Calculations on P4Sr3 (Fdd2) with r2SCAN yield an enthalpy of formation of -1.14 eV atom⁻¹. With r2SCAN, we obtain for Ge3Si8Sn (P1) (remark: doubtful: it includes the strain energy of another functional's geometry) an enthalpy of formation of 0.04 eV atom⁻¹. With PBEsol, we obtain for CoWP (Pnma) an enthalpy of formation of -0.56 eV atom⁻¹. Calculations on HfO6PbSr2 (P4/mmm) with PBEsol yield an enthalpy of formation of -2.59 eV atom⁻¹. With PBEsol, we obtain for MoFe2B4 (Immm) an enthalpy of formation of -0.46 eV atom⁻¹. With PBEsol, we obtain for Hf3TaWC5 (Imm2) an enthalpy of formation of -0.73 eV atom⁻¹. With PBE+D3(BJ), we obtain for MgO2Zn (P3m1) (remark: doubtful: it includes the strain energy of another functional's geometry) an enthalpy of formation of -2.07 eV atom⁻¹. Calculations on SSb4SeTe4 (Cm) with PBE+D3(BJ) yield an enthalpy of formation of -0.17 eV atom⁻¹. With r2SCAN+D3(BJ), we obtain for C2Li3NaO6 (C2/m) (remark: doubtful: it includes the strain energy of another functional's geometry) an enthalpy of formation of -1.89 eV atom⁻¹. With PET-OMAD-S (machine-learned potential), we obtain for AsGa2Sb (P4mm) (remark: doubtful: it includes the strain energy of another functional's geometry) an enthalpy of formation of 0.01 eV atom⁻¹. Calculations on scandium orthoaluminate (R-3c) with RPBE yield an enthalpy of formation of -2.98 eV atom⁻¹. Calculations on a sheet of BaBi4O8Sr with SevenNet-l3i5 (machine-learned potential) yield an enthalpy of formation of -1.71 eV atom⁻¹.